Computed values

We ran DD-RSH-CAM with spin-orbit coupling on cubic Sr$_{3}$PBr$_{3}$ [#221] and found that its computed bandgap difference (lowest direct − fundamental, DD-RSH-CAM) is 0.00 eV.
When orthorhombic BaAlBO$_{4}$ [#33] is calculated with DD-RSH-CAM with spin-orbit coupling, the computed bandgap difference (lowest direct − fundamental, DD-RSH-CAM) is 0.00 eV.
When rhombohedral PbMg(CO$_{3}$)$_{2}$ [#148] is calculated with DD-RSH-CAM with spin-orbit coupling, the computed bandgap difference (lowest direct − fundamental, DD-RSH-CAM) is 0.13 eV.
When hexagonal K$_{2}$BaSrAs$_{2}$ [#187] is calculated with DD-RSH-CAM with spin-orbit coupling, the computed bandgap difference (lowest direct − fundamental, DD-RSH-CAM) is 0.00 eV.